Simulation summary

vacant O site near the boundary between non-crystalline HfO$_{2}$ and non-crystalline InGaZn$_{4}$O$_{7}$ (0.8 Å into the amorphous HfO2 from interface 2, total charge +2, reaction: H in the O vacancy + H on a nearby anion → the vacancy + H2) was studied in HISS + transition-state theory with a kT/h prefactor (remark: one path at one site in one model; the reactants have a lower arrangement; not checked against measurements), where its log10 k$_{f}$ (k$_{f}$ in s⁻¹, ZPE-corrected) at 125 °C equals 10.4 and its log10 k$_{f}$ (k$_{f}$ in s⁻¹, ZPE-corrected) at 400 °C equals 11.7.
an oxygen vacancy close to the Si(001)–SiO$_{2}$ interface in structural model 2 (1.4 Å into the amorphous SiO2 from interface 1, total charge 0, reaction: Si-Si + H2O → Si-OH + H-Si) was studied in RPBE + transition-state theory with a kT/h prefactor (remark: one path at one site in one model; the reactants have a lower arrangement; not checked against measurements), where its log10 k$_{f}$ (k$_{f}$ in s⁻¹, ZPE-corrected) at 125 °C equals -2.4 and its log10 k$_{f}$ (k$_{f}$ in s⁻¹, ZPE-corrected) at 400 °C equals 4.1.
Within HSE06 + transition-state theory with a kT/h prefactor, a Ga dangling bond (backed by three N) near the interface of Si3N4 on the polar faces of GaN (0.6 Å into the GaN from interface 1, the Ga face, (0001), of GaN against Si3N4, total charge +1, reaction: Ga-H + H on an anion → bare Ga + H2) (remark: one path at one site in one model; not checked against measurements) is found to have a log10 k$_{f}$ (k$_{f}$ in s⁻¹, ZPE-corrected) at 125 °C of 10.3, a log10 k$_{f}$ (k$_{f}$ in s⁻¹, ZPE-corrected) at 400 °C of 11.6, a log10 of the ZPE-corrected reverse rate constant in s⁻¹ at 125 °C of 1.6 and a log10 of the ZPE-corrected reverse rate constant in s⁻¹ at 400 °C of 6.4.
Within HISS + transition-state theory with a kT/h prefactor, an O vacancy near the interface of Al2O3 on GaN(0001) (4.8 Å into the amorphous Al2O3 from interface 1, the Ga face, (0001), of GaN against Al2O3, total charge 0, reaction: the O vacancy + H2 → 2 H on its cations) (remark: one path at one site in one model; not checked against measurements) is found to have a log10 k$_{f}$ (k$_{f}$ in s⁻¹, ZPE-corrected) at 125 °C of -0.3, a log10 k$_{f}$ (k$_{f}$ in s⁻¹, ZPE-corrected) at 400 °C of 5.3, a log10 of the ZPE-corrected reverse rate constant in s⁻¹ at 125 °C of -16.4 and a log10 of the ZPE-corrected reverse rate constant in s⁻¹ at 400 °C of -4.2.